Computed values

crystal & symmetry & system & method & remark & result \\
\hline
SnGe11 & C222 & - & rVV10 & - & average DOS within approximately ±0.4 eV of the Fermi level 0.054 states/eV per atom \\
PdNi & Cmcm & no spin & DFT-PBEsol & - & average DOS within approximately ±0.4 eV of the Fermi level 2.253 states/eV per atom; relative energy E$_{rel}$ (FM-initialized state taken as zero) 82.14 meV per Ni atom \\
ZrTa2Fe3 & P4/mmm & no spin & DFT-r2SCAN & - & average DOS within approximately ±0.4 eV of the Fermi level 0.879 states/eV per atom; total energy with respect to the ferromagnetically initialised solution 244.1 meV per Fe atom \\
Ga3B5N6Sb2 & Pm & - & r2SCAN+rVV10 & - & average DOS within approximately ±0.4 eV of the Fermi level 0.095 states/eV per atom \\
GeSi$_{3}$C$_{3}$ & R3m & at a pressure of 2.5 GPa & MS-B86bl & - & average DOS within approximately ±0.4 eV of the Fermi level 0.172 states/eV per atom \\
TiMo2TaS8 & P-6m2 & +1.6% uniaxial strain along [1-100] & TPSS & - & average DOS within approximately ±0.4 eV of the Fermi level 0.313 states/eV per atom \\
InScSe$_{2}$ & C2/m & - & DFT-r2SCAN & - & average DOS within approximately ±0.4 eV of the Fermi level 0.076 states/eV per atom \\
ZnNiO2 & R3m & spins up-up-down-down & WC & - & average DOS within approximately ±0.4 eV of the Fermi level 0.718 states/eV per atom; highest spin magnetic moment among all atomic sites 1.272 Bohr magnetons; energy relative to the FM-initialized state 109.8 meV per Ni atom \\
Fe$_{4}$CoCu$_{3}$B$_{4}$ & Amm2 & - & DFT-r2SCAN & - & average DOS within approximately ±0.4 eV of the Fermi level 0.396 states/eV per atom; electron spin polarization in an energy window around E$_{F}$ -34.46 %; highest spin magnetic moment among all atomic sites 2.578 Bohr magnetons \\
LaMn$_{2}$Si$_{2}$N & Cmmm & -0.5% uniaxial strain parallel to [100] & DFT-r2SCAN & - & average DOS within approximately ±0.4 eV of the Fermi level 0.457 states/eV per atom; highest spin magnetic moment among all atomic sites 2.650 Bohr magnetons \\
Ba$_{3}$LaTa$_{4}$Ir$_{4}$ & I4mm & - & DFT-r2SCAN & - & average DOS within approximately ±0.4 eV of the Fermi level 0.884 states/eV per atom \\
ReSTe & Cm & - & DFT-r2SCAN & - & average DOS within approximately ±0.4 eV of the Fermi level 0.287 states/eV per atom \\
W$_{7}$Co$_{6}$ & R$\bar{3}$m & +1.2% biaxial strain parallel to (10$\bar{1}$0) & DFT-r2SCAN & - & average DOS within approximately ±0.4 eV of the Fermi level 0.829 states/eV per atom; total energy per atom referenced to zero strain 5.491 meV atom⁻¹; mean in-plane stress σ$_{∥}$ (positive = tensile) 5.827 GPa \\
Hf$_{3}$Ir$_{5}$ & Pbam & - & DFT-PBEsol & doubtful: the average over energy may be far from the value at the Fermi level itself, and can even change the other way & average DOS within approximately ±0.4 eV of the Fermi level 0.427 states/eV per atom \\
Zr$_{3}$Bi$_{2}$As & Cmcm & in the Zr$_{3}$Bi$_{2}$Sb lattice & HSEsol & - & average DOS within approximately ±0.4 eV of the Fermi level 0.448 states/eV per atom \\
Ca$_{2}$CoNi$_{3}$ & C2/m & +3.6% uniaxial strain parallel to [010] & DFT-HSE06 & - & average DOS within approximately ±0.4 eV of the Fermi level 0.330 states/eV per atom; electron spin polarization in an energy window around E$_{F}$ -18.39 %; highest spin magnetic moment among all atomic sites 1.924 Bohr magnetons \\
MgScAu$_{4}$Zn$_{2}$ & R$\bar{3}$m & ordered, space group R$\bar{3}$m, 100% unlike pairs & DFT-PBEsol & - & average DOS within approximately ±0.4 eV of the Fermi level 0.355 states/eV per atom \\
WSi$_{2}$ & Pnma & +1.6% biaxial strain parallel to (001) & DFT-PBEsol & - & average DOS within approximately ±0.4 eV of the Fermi level 0.104 states/eV per atom; total energy per atom referenced to zero strain 9.690 meV atom⁻¹; mean in-plane stress σ$_{∥}$ (positive = tensile) 6.715 GPa \\
Hf$_{3}$ZrRu$_{4}$ & Fmmm & - & DFT-r2SCAN & - & average DOS within approximately ±0.4 eV of the Fermi level 0.252 states/eV per atom; energy relative to the Pmmm ordering 0.146 meV atom⁻¹ \\
AsO$_{2}$ & Pmna & at a pressure of 4.5 GPa & HSE06+D3(BJ) & - & average DOS within approximately ±0.4 eV of the Fermi level 0.008 states/eV per atom \\
Mg$_{12}$Zn$_{2}$In$_{3}$Ga & P$\bar{6}$ & - & DFT-HSE06 & - & average DOS within approximately ±0.4 eV of the Fermi level 0.344 states/eV per atom \\
PbSi$_{5}$C$_{3}$Ge$_{3}$ & P3m1 & in the SnSi$_{5}$C$_{3}$Ge$_{3}$ lattice & GFN1-xTB (tight binding) & - & average DOS within approximately ±0.4 eV of the Fermi level 0.207 states/eV per atom \\
TaFeN$_{4}$ & P2$_{1}$2$_{1}$2 & in the FeRuN$_{4}$ lattice & vdW-DF2 & - & average DOS within approximately ±0.4 eV of the Fermi level 0.483 states/eV per atom \\
Hf5TiRh8In2 & P2/m & +1.2% biaxial strain in the (100) plane & DFT-PBEsol & - & average DOS within approximately ±0.4 eV of the Fermi level 0.711 states/eV per atom; total energy per atom referenced to zero strain 3.734 meV atom⁻¹; mean in-plane stress σ$_{∥}$ (positive = tensile) 3.005 GPa \\
Ag$_{12}$Al$_{5}$Ga & P$\bar{6}$2m & - & DFT-PBEsol & - & average DOS within approximately ±0.4 eV of the Fermi level 0.270 states/eV per atom \\
VSnO$_{4}$ & I4$_{1}$md & parallel spins & DFT-PBEsol & - & average DOS within approximately ±0.4 eV of the Fermi level 0.346 states/eV per atom; electron spin polarization in an energy window around E$_{F}$ 96.54 %; highest spin magnetic moment among all atomic sites 1.001 Bohr magnetons \\
NiAgSn$_{6}$ & P$\bar{3}$ & - & DFT-r2SCAN & - & average DOS within approximately ±0.4 eV of the Fermi level 0.420 states/eV per atom; energy relative to the R$\bar{3}$ ordering 29.71 meV atom⁻¹ \\
HfIrSn & Pnma & - & LAK & - & average DOS within approximately ±0.4 eV of the Fermi level 0.424 states/eV per atom \\
Cu2SnBi & P-6m2 & - & DFT-PBEsol & - & average DOS within approximately ±0.4 eV of the Fermi level 0.369 states/eV per atom; energy measured from that of the P$\bar{3}$m1 ordering with an unlike-pair fraction of 50% 0.963 meV atom⁻¹ \\
AgCuSnTe$_{3}$ & P2$_{1}$/m & under uniaxial strain of +1.6% in the [100] direction, other dimensions fixed & DFT-HSE06 & - & average DOS within approximately ±0.4 eV of the Fermi level 0.370 states/eV per atom \\
VS$_{2}$ & P6$_{3}$/mmc & - & rev-vdW-DF2 & - & average DOS within approximately ±0.4 eV of the Fermi level 0.680 states/eV per atom \\
pyrochlore Bi$_{2}$Ir$_{2}$O$_{7}$ & - & - & WC & - & average DOS within approximately ±0.4 eV of the Fermi level 0.338 states/eV per atom \\